Simulation summary

Formula & Space group & System & Functional & Remark & Result \\
\hline
Bi3SbSe2Te4 & Pm & - & rVV10 & - & G$_{VRH}$ 19.48 GPa; VRH-averaged elastic modulus E 49.10 GPa; highest Γ-point phonon frequency of the simulation cell 151.3 1/cm; alloy formation enthalpy from the R-3m parent compounds Sb$_{2}$SeTe$_{2}$ and Bi$_{2}$SeTe$_{2}$ 1.104 meV per atom; VRH Poisson's ratio 0.260 \\
NaRbBi$_{2}$Se$_{4}$ & #5 & - & r²SCAN & - & average electron effective mass 0.40 m₀ \\
Rb$_{2}$KAu$_{3}$As$_{2}$ & #166 & under 2 GPa & r²SCAN & - & volume per atom 28 Å^3/atom \\
Nb$_{4}$Co & #87 & - & GGA-PBEsol & - & elastic constant C$_{33}$ 299.8 GPa; elastic constant C$_{44}$ 39.28 GPa; VRH Poisson's ratio 0.380; isotropic aggregate V$_{P}$ 5.457 km/s; v$_{t}$ (polycrystal) 2.404 km/s; Debye characteristic temperature from elastic data 320.0 K \\
ScBiO$_{4}$ & #13 & - & GGA-PBEsol & - & calculated smallest direct gap 1.116 eV \\
TaWMoN$_{3}$ & #146 & - & HISS+SOC & - & volume per atom 10 Å^3/atom \\
Ca$_{4}$MgZnP$_{2}$As$_{2}$ & #8 & - & MACE-MPA-0 (machine-learned potential) & - & volume per atom 24 Å^3/atom \\
1T-VSe$_{2}$ & - & - & GGA-PBEsol & - & magnetization M 0.2 μB per atom \\
CrCo5 & Cmmm & - & r²SCAN & - & density of states within about 0.2 eV of the Fermi energy 0.891 states/eV per atom; DOS spin polarization near E$_{F}$ -1.63 %; largest on-site spin moment 2.070 Bohr magnetons \\
TlIn$_{4}$Br$_{5}$ & #71 & - & HSE & - & formation enthalpy -0.8 eV per atom \\
Ag$_{2}$InGaO$_{4}$ & #58 & - & r²SCAN & - & theoretical density 7.242 g/cm³; average distance from each atom to its closest neighbor 2.045 Å; unit-cell parameter a 5.446 Å; lattice parameter b 12.51 Å; cell length c 3.126 Å; average Ag-site bond length (2 nearest neighbors) 2.092 Å \\
Ti4SiCN2 & Pmm2 & - & GGA-PBEsol & - & lowest zone-center optical phonon frequency (negative if imaginary) 135.5 1/cm \\
MgSnF$_{6}$ & #225 & - & PBEsol+D3(BJ)-ATM & - & formation enthalpy -2.9 eV per atom \\
chalcopyrite ZnSnN2 & I-42d & at 5 GPa & LDA & - & calculated smallest direct gap 0.369 eV \\
ordered Ga$_{0.75}$Al$_{0.25}$N & #215 & (001) biaxial strain, ε$_{∥}$ = +2.4%, ε$_{⊥}$ = 0 & GFN1-xTB (tight binding) & - & strain energy per atom 9.487 meV per atom; mean in-plane stress σ$_{∥}$ (positive = tensile) 4.686 GPa \\
Na$_{3}$TeO$_{3}$F$_{3}$ & #146 & under 12 GPa & HSE & - & unit-cell parameter a 5.467 Å; theoretical density 4.382 g/cm³; average distance from each atom to its closest neighbor 1.971 Å; volume change -16.05 % \\
LaRuRh & #74 & - & r²SCAN & - & theoretical density 10.06 g/cm³; average distance from each atom to its closest neighbor 2.750 Å; unit-cell parameter a 4.933 Å; lattice parameter b 5.566 Å; cell length c 8.249 Å; average Ru-site bond length (6 nearest neighbors) 2.673 Å \\
HfNbCSn & #187 & lattice parameters set to VNbCSn values & r²SCAN & - & density of states within about 0.2 eV of the Fermi energy 0.518 states/eV per atom \\
Ir4S3OCl4 & P3m1 & - & HSE & - & calculated VBM–CBM gap 2.4 eV \\
Fe$_{8}$Co$_{2}$AlSn & #139 & - & r²SCAN+rVV10 & - & density of states within about 0.4 eV of the Fermi energy 0.651 states/eV per atom; DOS spin polarization near E$_{F}$ -52.14 %; largest on-site spin moment 2.931 Bohr magnetons \\
ScAgGa & #44 & - & r²SCAN & - & unit-cell parameter a 4.447 Å; lattice parameter b 6.492 Å; cell length c 7.684 Å; theoretical density 6.663 g/cm³; average distance from each atom to its closest neighbor 2.704 Å \\
LiGaSTe & Cc & - & HSE & - & average nearest-neighbor distance around S (CN = 4) 2.380 Å \\
TaNbCuAl$_{3}$ & #160 & - & PET-OMAD-S (machine-learned potential) & - & elastic constant C$_{44}$ 95.65 GPa; VRH Poisson's ratio 0.222; isotropic aggregate V$_{P}$ 5.993 km/s; v$_{t}$ (polycrystal) 3.583 km/s; Debye characteristic temperature from elastic data 480.8 K \\
L12 TiIr$_{3}$ & #221 & - & rev-vdW-DF2 & - & density of states within about 0.2 eV of the Fermi energy 0.679 states/eV per atom; average Fermi velocity 4.886 10⁵ m/s \\
PtS2 & Fd-3m & - & GFN1-xTB (tight binding) & - & calculated smallest direct gap 1.307 eV \\
NbV$_{3}$Ni$_{2}$ & #42 & lattice parameters set to Ta$_{3}$NbNi$_{2}$ values & GGA-PBEsol & without LO-TO splitting & highest Γ-point phonon frequency 313 1/cm \\
BaRh$_{2}$As & #166 & - & optB88-vdW & - & density of states within about 0.2 eV of the Fermi energy 0.428 states/eV per atom; average Fermi velocity 4.239 10⁵ m/s \\
MgZn$_{2}$SSe$_{2}$ & #36 & - & HLE17 & - & hole eff. mass (directional harmonic avg.) 0.577 m₀ \\
Nb$_{2}$V$_{4}$N$_{3}$ & #5 & - & r²SCAN & - & volume per atom 11 Å^3/atom \\
HfTi3Si2C6 & P3m1 & - & GGA-PBEsol & doubtful & ε$_{∞}$ (isotropic average) 17.05; isotropic average of the lattice thermal conductivity tensor at room temperature 37.02 W/mK; lattice thermal conductivity κ$_{⊥}$ (normal to c) at room temperature 53.80 W/mK; κ$_{L}$ along the c axis at room temperature 3.456 W/mK; average lattice thermal conductivity of the isotopically pure crystal at room temperature 39.50 W/mK; isotropically averaged refractive index n(λ → ∞) 4.130 \\
ScCuS$_{2}$ & #156 & - & SevenNet-0+D3(BJ) (machine-learned potential) & - & lowest zone-center optical phonon frequency (negative if imaginary) 105.0 1/cm \\
Sn3SiGe4 & Cm & +3% uniaxial strain along [001], other dimensions held & GGA-PBEsol & - & density of states within about 0.2 eV of the Fermi energy 0.126 states/eV per atom; strain energy per atom 7.006 meV per atom; stress along the uniaxial loading direction (positive for tension) 2.703 GPa \\